Calculated properties

OFR2 predicts that iron selenide (Fe2Se3) (R-3, rhombohedral) (spin-restricted) (remark: doubtful: it includes the strain energy of another functional's geometry) has an energy relative to the ferromagnetic start of 14.85 meV per Fe atom. HSE06+D3 gives C26H34N4 (P-1, triclinic) (remark: doubtful) an electron effective mass of 2.32 m_e. HSE06 gives Ca2SbPO6 (Cmcm, orthorhombic) (remark: doubtful: it includes the strain energy of another functional's geometry) a formation energy of -2.6 eV/atom. r²SCAN gives KTlCl2 (R-3m) a formation energy of -1.7 eV/atom.